Computed values

Within HSE06 on r2SCAN geometries, an In atom (neighbours O at 2.12, 2.14, 2.15, 2.18 and 2.18 Å; nearest metal In at 3.18 Å; 2.69 Å from the defect) at interstitial H (charge +1; as a hydroxyl; nearest metals In at 2.7 Å, In at 2.7 Å, In at 2.8 Å, In at 3.1 Å and In at 3.3 Å) in In₂O₃ (amorphous) (remark: such values missed their lab check, which had only other elements; a learned potential made the glass; includes a lasting rearrangement of the glass) is found to have a nuclear quadrupole interaction constant C_Q(¹¹⁵In) of 203 MHz and an EFG tensor asymmetry of 0.29.
Within HSE06 on r2SCAN geometries, an In atom (bonded to 5 O; 3.22 Å from the defect) at interstitial H (charge -1; as a hydroxyl; nearest metals Zn at 2.5 Å, In at 2.6 Å, In at 2.6 Å, Ga at 2.7 Å and Zn at 2.9 Å) in amorphous InGaZnO_x (In/Ga/Zn molar ratio 5/1/6) (remark: such values missed their lab check, which had only other elements; a learned potential made the glass; it may ionize in a larger cell; metals trap two of the electrons, and in HSE06 such forms are almost never as stable as charge +1) is found to have a nuclear quadrupole interaction constant C_Q(¹¹⁵In) of 234 MHz.
An In atom (bonded to 5 O; 3.79 Å from the defect) at interstitial H (charge -1; as H on metal; nearest metals In at 1.7 Å, In at 3.0 Å, Ga at 3.2 Å, In at 3.3 Å and Zn at 3.6 Å) in low-density non-crystalline InGaZnO₄ (mass density 4.75 g/cm³) was studied in HSE06 on r2SCAN geometries (remark: such values missed their lab check, which had only other elements; a learned potential made the glass; usually not the lowest form at this charge), where its nuclear quadrupole interaction constant C_Q(¹¹⁵In) equals 73 MHz.
An In atom (bonded to 6 O; 2.94 Å from the defect) at interstitial H (charge +1; as a hydroxyl; nearest metals Zn at 2.4 Å, Zn at 2.5 Å, In at 2.6 Å, In at 2.7 Å and In at 2.9 Å) in amorphous In-Zn oxide (In:Zn = 2:1) was studied in LAK on r2SCAN geometries (remark: such values missed their lab check, which had only other elements; a learned potential made the glass), where its nuclear quadrupole interaction constant C_Q(¹¹⁵In) equals -283 MHz.
Within DFT-r2SCAN, an In atom (bonded to 5 O; 3.42 Å from the defect) at an O vacancy (charge +2; the missing O was bonded to 3 In and 1 Ga; nearest metals Ga at 1.9 Å, In at 2.3 Å, In at 2.5 Å, In at 2.5 Å and In at 3.4 Å) in amorphous In-Ga oxide (In:Ga = 3:1) (remark: such values missed their lab check, which had only other elements; a learned potential made the glass; includes a lasting rearrangement of the glass) is found to have a nuclear quadrupole interaction constant C_Q(¹¹⁵In) of -192 MHz and an EFG tensor asymmetry of 0.86.
Within LAK on r2SCAN geometries, an In atom (bonded to 5 O; 3.43 Å from the defect) at an O vacancy holding one H (charge -1; as H on metal; the missing O was bonded to 2 In and 1 Zn; nearest metals In at 1.7 Å, In at 2.1 Å, Zn at 2.1 Å, In at 3.4 Å and In at 3.5 Å) in amorphous InGaZnO_x (In/Ga/Zn molar ratio 4/2/3) (remark: such values missed their lab check, which had only other elements; a learned potential made the glass; metals trap two of the electrons, and in HSE06 such forms are almost never as stable as charge +1) is found to have a nuclear quadrupole interaction constant C_Q(¹¹⁵In) of 177 MHz.
An In atom (bonded to 6 O at 2.14 to 2.24 Å) in amorphous InGaZnO_x (In/Ga/Zn molar ratio 2/1/1) (pristine structure from quench run 2) was studied in r2SCAN with semicore states (remark: such values missed their lab check, which had only other elements; a learned potential made the glass), where its nuclear quadrupole interaction constant C_Q(¹¹⁵In) equals 132 MHz.
Within HSE06 on r2SCAN geometries, an In atom (bonded to 5 O at 2.08 to 2.33 Å) in amorphous InGaZnO_x (In/Ga/Zn molar ratio 10/1/1) (pristine structure from quench run 1) (remark: such values missed their lab check, which had only other elements; a learned potential made the glass) is found to have a nuclear quadrupole interaction constant C_Q(¹¹⁵In) of 367 MHz.
Within DFT-r2SCAN, an In atom (bonded to 5 O at 2.03 to 2.32 Å) in amorphous InGaZnO_x (In/Ga/Zn molar ratio 3/1/2) (pristine structure from quench run 6) (remark: such values missed their lab check, which had only other elements; a learned potential made the glass) is found to have a nuclear quadrupole interaction constant C_Q(¹¹⁵In) of -115 MHz and an EFG tensor asymmetry of 0.10.
Within LAK on r2SCAN geometries, an In atom (bonded to 6 O; 2.60 Å from the defect) at interstitial H (charge -1; as a hydroxyl; nearest metals In at 2.6 Å, In at 2.6 Å, Zn at 2.7 Å, In at 2.7 Å and Zn at 2.7 Å) in non-crystalline In-Zn oxide of metal composition In:Zn = 1:1 (remark: such values missed their lab check, which had only other elements; a learned potential made the glass; the structure isn't a minimum in HSE06; it may ionize in a larger cell; metals trap two of the electrons, and in HSE06 such forms are almost never as stable as charge +1; includes a lasting rearrangement of the glass) is found to have a nuclear quadrupole interaction constant C_Q(¹¹⁵In) of 104 MHz.
An In atom (bonded to 5 O; 3.86 Å from the defect) at an O vacancy (charge 0; the missing O was bonded to 4 In; nearest metals In at 1.9 Å, In at 2.1 Å, In at 2.2 Å, Ga at 3.3 Å and In at 3.6 Å) in non-crystalline In-Ga oxide of metal composition In:Ga = 1:2 was studied in DFT-r2SCAN (remark: such values missed their lab check, which had only other elements; a learned potential made the glass), where its nuclear quadrupole interaction constant C_Q(¹¹⁵In) equals -161 MHz and its EFG tensor asymmetry equals 0.75.
An In atom (bonded to 5 O at 2.05 to 2.19 Å) in amorphous InGaZnO_x (In/Ga/Zn molar ratio 4/1/1) (pristine structure from quench run 2) was studied in HSE06 on r2SCAN geometries (remark: such values missed their lab check, which had only other elements; a learned potential made the glass; the sign means little, as η is near 1), where its nuclear quadrupole interaction constant C_Q(¹¹⁵In) equals 84 MHz.
Within HSE06 on r2SCAN geometries, an In atom (with a share of the trapped electrons; neighbours O at 2.12, 2.16, 2.23, 2.29 and 2.41 Å; nearest metal In at 2.87 Å; 3.69 Å from the defect) at interstitial H (charge -1; as a hydroxyl; nearest metals Ga at 2.6 Å, In at 2.6 Å, Ga at 2.6 Å, In at 2.7 Å and Ga at 3.1 Å) in amorphous In-Ga-Zn oxide (In:Ga:Zn = 2:2:1) (remark: such values missed their lab check, which had only other elements; a learned potential made the glass; it may ionize in a larger cell; metals trap two of the electrons, and in HSE06 such forms are almost never as stable as charge +1; the sign means little, as η is near 1) is found to have a nuclear quadrupole interaction constant C_Q(¹¹⁵In) of 213 MHz and an EFG tensor asymmetry of 0.92.
An In atom (bonded to 5 O; 3.02 Å from the defect) at interstitial H (charge -1; as a hydroxyl; nearest metals Ga at 2.5 Å, In at 2.7 Å, Ga at 2.8 Å, In at 3.0 Å and Zn at 3.1 Å) in amorphous InGaZnO_x (In/Ga/Zn molar ratio 1/1/2) was studied in LAK on r2SCAN geometries (remark: such values missed their lab check, which had only other elements; a learned potential made the glass; the structure isn't a minimum in HSE06; metals trap two of the electrons, and in HSE06 such forms are almost never as stable as charge +1; includes a lasting rearrangement of the glass), where its nuclear quadrupole interaction constant C_Q(¹¹⁵In) equals 178 MHz.
An In atom (bonded to 6 O; 2.76 Å from the defect) at interstitial H (charge +1; as a hydroxyl; nearest metals Ga at 2.4 Å, In at 2.7 Å, In at 2.8 Å, Ga at 3.1 Å and Ga at 3.3 Å) in non-crystalline In-Ga oxide of metal composition In:Ga = 1:1 was studied in DFT-r2SCAN (remark: such values missed their lab check, which had only other elements; a learned potential made the glass), where its nuclear quadrupole interaction constant C_Q(¹¹⁵In) equals -59 MHz and its EFG tensor asymmetry equals 0.83.
An In atom (bonded to 5 O; 3.45 Å from the defect) at interstitial H (charge -1; as H on metal; nearest metals Zn at 1.6 Å, Zn at 2.0 Å, Zn at 2.5 Å, Zn at 2.7 Å and Zn at 3.1 Å) in amorphous InGaZnO_x (In/Ga/Zn molar ratio 1/1/4) was studied in DFT-r2SCAN (remark: such values missed their lab check, which had only other elements; a learned potential made the glass; usually not the lowest form at this charge), where its nuclear quadrupole interaction constant C_Q(¹¹⁵In) equals -196 MHz and its EFG tensor asymmetry equals 0.60.